{"formula": "Zr-Ni-Cu-Al compound ZrNiCuAl", "sg": "No. 216", "xc": "r²SCAN+rVV10+SOC", "N(E) within ~0.4 eV of EF [states/eV per atom]": 0.443}
{"formula": "CrPt5As", "sg": "P4/mmm", "case": "neutral Pt vacancy (12-fold site), 28-atom cell", "xc": "optB88-vdW", "N(E) within ~0.4 eV of EF [states/eV per atom]": 0.781, "spin polarisation of the electronic states near the Fermi level [%]": 61.55, "net spin magnetic moment per cell [Bohr magnetons]": 12.3, "max. atomic spin moment ms [Bohr magnetons]": 2.855}
{"formula": "Sc3Ge2", "sg": "R-3", "case": "neutral Sc vacancy (13-fold site), 30-atom cell", "xc": "BEEF-vdW", "N(E) within ~0.4 eV of EF [states/eV per atom]": 0.668}
{"formula": "MgHf4N5", "sg": "I4/m", "xc": "revTPSS", "N(E) within ~0.4 eV of EF [states/eV per atom]": 0.203}